With r2SCAN meta-GGA, we obtain for a vacancy of Al next to a vacancy of N in wurtzite AlN in P63mc (charge -2) (remark: the vacancy's electrons may be shared out unevenly) a net Bader charge on a single Al atom 2.3 Å from the defect centre, 3rd highest in value among 3 inequivalent sites there of 1.79 e, a q_Bader(Al) for one atom at 2.3 Å from the defect center (2nd highest in value of 3 site types there) of 1.86 e, a Bader charge of one Al atom 2.3 Å from the defect center (highest of 3 distinct values at that distance) of 1.94 e, a N Bader charge (mean of 2 atoms, 2.6 Å from defect centre) of -2.32 e, a net Bader charge of one nitrogen atom located 2.7 Å from the centre of the defect of -2.34 e and a net Bader charge of one nitrogen atom located 2.9 Å from the centre of the defect of -2.40 e. Calculations on a surface Al atom (bonded to 2 F and O, and to F of the adsorbate; 0.2 Å below the adsorbate-free surface's top heavy atom) beside intact adsorbed BF3 on amorphous Al2O3 with 7.2 F per nm² (coverage 0.90 per nm²) with r²SCAN on r²SCAN+rVV10 geometries (remark: one small patch, and a learned potential made the glass; the surface is metastable, as it has a lower form; a bond of the surface opens) yield a Bader effective charge of aluminum in the ground state of 2.51 e and a net Bader charge of the core-ionized aluminum atom, core-hole charge included of 3.05 e.